Calculated properties

We ran r2SCAN, from the Fermi surface on ZrPdSi (space group Pnma) and found that its average Drude plasma frequency is 1.06 eV.
When HfIr2 (space group I41/amd) is calculated with r2SCAN+rVV10, from the Fermi surface, the average Drude plasma frequency is 4.81 eV.
When AgZn3 (space group P63/mmc) is calculated with r2SCAN, from the Fermi surface, the average Drude plasma frequency is 8.85 eV.
We ran r2SCAN+rVV10, from the Fermi surface on Hf3N (space group P6322) and found that its average Drude plasma frequency is 2.05 eV.
We ran r2SCAN+rVV10, from the Fermi surface on K2BaBi3O9 (space group P-3m1) and found that its average Drude plasma frequency is 3.41 eV.
We ran r2SCAN, from the Fermi surface on K3SrNb4O12 (space group Im-3m) and found that its average Drude plasma frequency is 2.94 eV.
We ran r2SCAN, from the Fermi surface on Au2Al3 (space group P-3m1) and found that its average Drude plasma frequency is 6.77 eV.
When Li2In2Sn (space group P-3m1) is calculated with r2SCAN+rVV10, from the Fermi surface, the average Drude plasma frequency is 6.60 eV.
When MgPd2Si (space group Pnma) is calculated with r2SCAN+rVV10, from the Fermi surface, the average Drude plasma frequency is 4.16 eV.
We ran r2SCAN, from the Fermi surface on TiV2C (space group Cmcm) and found that its average Drude plasma frequency is 3.29 eV.
When Hf3C2N (space group P-3m1) is calculated with r2SCAN, from the Fermi surface, the average Drude plasma frequency is 5.50 eV.
When Sr2Zn2Al (space group Immm) is calculated with r2SCAN, from the Fermi surface, the average Drude plasma frequency is 4.29 eV.
We ran r2SCAN, from the Fermi surface on Pd4Al (space group P213) and found that its average Drude plasma frequency is 3.50 eV.
We ran r2SCAN, from the Fermi surface on B19 MoIr (space group Pmma) and found that its average Drude plasma frequency is 6.85 eV.
When Y3SnN (space group Pm-3m) is calculated with r2SCAN, from the Fermi surface, the average Drude plasma frequency is 4.17 eV.
When Nb3SeS3 (space group P21/m) is calculated with r2SCAN+rVV10, from the Fermi surface, the average Drude plasma frequency is 1.82 eV.